Calculated properties

When HCOOH on Si-CH$_3$-terminated α-cristobalite SiO$_2$(101) (4.9 Si-CH$_3$ per nm²) (molecularly adsorbed at 0.61 per nm²) is calculated with r²SCAN+rVV10, the distortion energy of the surface on adsorption is 0.03 eV, the ΔE$_{def}$ of the adsorbate is 0.02 eV, the interaction energy (E$_{int}$) of the distorted fragments, adsorbate and surface is -0.53 eV, the non-local van der Waals contribution to the adsorption energy is -0.16 eV, the change in zero-point vibrational energy on adsorption is 0.04 eV and the ω$_{max}$ of the adsorbate (harmonic) is 3339 1/cm.
We ran r²SCAN+rVV10 on H2O adsorbed on chlorinated monoclinic HfO2(-111), with 2.3 terminal Cl and 6.9 bridging Cl per nm² (coverage 0.76 per nm², intact) and found that its distortion energy of the surface on adsorption is 0.50 eV, its ΔE$_{def}$ of the adsorbate is 0.02 eV, its interaction energy (E$_{int}$) of the distorted fragments, adsorbate and surface is -0.91 eV, its non-local van der Waals contribution to the adsorption energy is -0.14 eV, its change in zero-point vibrational energy on adsorption is 0.11 eV and its ω$_{max}$ of the adsorbate (harmonic) is 3802 1/cm.
When BrF$_3$ on hydroxylated α-Al$_2$O$_3$(0001) with 15.3 bridging OH per nm² (molecularly adsorbed at 0.73 per nm²) is calculated with r²SCAN+rVV10, the distortion energy of the surface on adsorption is 0.40 eV, the ΔE$_{def}$ of the adsorbate is 0.19 eV, the interaction energy (E$_{int}$) of the distorted fragments, adsorbate and surface is -2.12 eV, the non-local van der Waals contribution to the adsorption energy is -0.25 eV, the change in zero-point vibrational energy on adsorption is 0.02 eV and the ω$_{max}$ of the adsorbate (harmonic) is 573 1/cm.
We ran r²SCAN+rVV10 on MoO$_2$Cl$_2$ on a Si(100)-(2×1) slab whose dimer atoms each carry one Cl (molecularly adsorbed at 0.85 per nm²) (remark: at best metastable, as a reacted form is lower in r2SCAN+rVV10) and found that its distortion energy of the surface on adsorption is 0.00 eV, its ΔE$_{def}$ of the adsorbate is 0.00 eV, its interaction energy (E$_{int}$) of the distorted fragments, adsorbate and surface is -0.31 eV, its non-local van der Waals contribution to the adsorption energy is -0.22 eV, its change in zero-point vibrational energy on adsorption is 0.01 eV and its ω$_{max}$ of the adsorbate (harmonic) is 1033 1/cm.